Calculated properties

According to ωB97M-V//ωB97X-D3(BJ), gaseous Cr(CO)3 (name: tricarbonylchromium) (remark: not checked against measurements; a ground state's spin is unsure) has an E(neutral) − E(anion) with both at the neutral equilibrium geometry of 1.00 eV, an adiabatic electron affinity of 1.11 eV and an anion vertical electron detachment energy (VEDE) of 1.26 eV.
At the transition-state theory on optB88-vdW//r²SCAN+rVV10 level, the reaction O-H* + AlMe3 → O-AlMe2* + CH4 (AlMe3 = trimethylaluminium) at a full inhibitor layer of (dimethylamino)trimethylsilane (bound by SiMe3(NMe2) + H* → SiC3H9* + C2H7N; 2.8 per nm²), less one molecule per cell, on a-SiO$_2$ with an OH site density of 4.1 sites/nm² (1.45 nm² cell, gas at 10 Pa) (remark: not checked against measurements; one patch of a glass that a learned potential made; the slab has a lower form; with estimated vibrations) shows a log10 of the site-normalised net rate (s⁻¹) at 150 °C, parallel reactions not considered of 1.9, a log10 of the site-normalised net rate (s⁻¹) at 250 °C, parallel reactions not considered of 1.2 and a log10 of the site-normalised net rate (s⁻¹) at 350 °C, parallel reactions not considered of 0.7.
At the ωB97X-D3(BJ) level, the reactant complex of the gas-phase oxidative addition Ru(CO)3 + CH3CH2I → Ru(C2H5)I(CO)3 (singlet) shows a C–I distance (bond broken in the reaction) of 2.14 Å, a Mayer bond index of the C-I bond that the reaction cleaves of 0.99, a distance between the Ru and C atoms that become bonded in the reaction of 3.76 Å, a MBO of the Ru–C bond that forms in the reaction of 0.00, a distance between the Ru and I atoms that become bonded in the reaction of 2.63 Å and a MBO of the Ru–I bond that forms in the reaction of 0.52.
According to ωB97M-V//ωB97X-D3(BJ), dissociative electron ionisation of an isolated AsOCl$_3$ molecule giving neutral AsCl$_3$, O⁺ and 2 outgoing electrons (remark: not checked against measurements) has a thermochemical threshold at 0 K of 16.65 eV.
At the transition-state theory on optB88-vdW//r²SCAN+rVV10 level, the reaction SiH3(NiPr2) → SiH2(NiPr2)* + H* (SiH3(NiPr2) = (diisopropylamino)silane) at a full inhibitor layer of (dimethylamino)trimethylsilane (bound by SiMe3(NMe2) → SiC5H14N* + ½ H2; 1.9 per nm²), less one molecule per cell, on clean Ru(0001) surface (1.57 nm² cell, gas at 10 Pa) (remark: not checked against measurements; an upper limit; with estimated vibrations) shows a log10 of the site-normalised net rate (s⁻¹) at 150 °C, parallel reactions not considered of 4.3, a log10 of the site-normalised net rate (s⁻¹) at 250 °C, parallel reactions not considered of 4.3 and a log10 of the site-normalised net rate (s⁻¹) at 350 °C, parallel reactions not considered of 4.3.
According to optB88-vdW//rev-vdW-DF2, the surface reaction Co(PF$_3$)$_3$_ads → Co(PF$_3$)$_2$_ads + PF$_3$_ads at the Co/Si-terminated (100) surface of CoSi (remark: this method puts whole depositions too far uphill; a bond is so stretched that an adsorbate may be little more than its pieces) has a reaction energy relative to isolated adsorbed species, without coadsorbate interactions of -1.08 eV.
According to ωB97M(2) with measured sublimation enthalpies and rev-vdW-DF2's formation energy of the solid, the reaction WF6(g) + 10 SiH3Cl(g) → WSi2(s) + 5 SiCl2(g) + 3 SiF2(g) + 15 H2(g) (remark: the same calculation in ωB97M-V missed its lab check) has an enthalpy change of the reaction at 298 K of 4.83 eV.
At the RPBE//r²SCAN+rVV10 level, the reaction H* + H* → H2(g) (recombinative desorption) at the two atoms of one dimer (Ga-H and P-H) on otherwise bare GaP(001)(2×4) mixed-dimer surface (2.36 nm² cell) (remark: r2SCAN+rVV10 missed its lab check on barriers; a higher saddle may lie on the way; the surface rearranged as it relaxed) shows an activation energy of 1.35 eV and a ΔE‡_rev (adsorbed products) of 1.03 eV.